Calculated properties

| formula | symmetry | functional | result |
|---|---|---|---|
| orthorhombic TiTaZn | Cmme | r2SCAN meta-GGA | magnitude of ms(Ti) with SOC 0.62 Bohr magnetons |
| trigonal NaPuBe2H8 | P-3 | r2SCAN meta-GGA | magnitude of ms(Pu) with SOC 4.18 Bohr magnetons; net μ_spin (SOC) 4.88 μB per formula unit |
| GdAuOSe | Cmme | r2SCAN meta-GGA | magnitude of ms(Gd) with SOC 6.83 Bohr magnetons |
| cubic Ti3VIr | Pm-3m | r2SCAN meta-GGA | magnitude of ms(V) with SOC 1.89 Bohr magnetons; net μ_spin (SOC) 1.30 μB per formula unit |